crystal  space group  case  theory  remark  density of states within about 0.2 eV of the Fermi energy [states/eV per atom]
TaRu3Al2  P4/mmm  (110) surface plane, 8.7 Å film  rVV10  doubtful  0.750
Ni2CuIn2  P3m1  (11-20) surface plane, 8.4 Å film  PBEsol  -  0.628